| formula | system | method | remark | final-state (screening) contribution to the O 1s binding-energy shift with respect to the mean peak position inside the monoclinic HfO2 without the defect [eV] |
|---|---|---|---|---|
| monoclinic HfO2(001) on amorphous SiO2 | O atom (bonded to 1 Si at 1.63 Å and 1 Hf at 1.99 Å with an angle of 103°; 2.2 Å from the defect's centre; 0.5 Å into the amorphous SiO2 from the interface) at interstitial H (charge -1; 1.3 Å into the amorphous SiO2 from the interface) in a stack | PBEsol ΔSCF on HSE06 geometries | atoms' shifts narrowly missed their lab check; one small model of the interface; includes this model's interface dipole | 0.64 |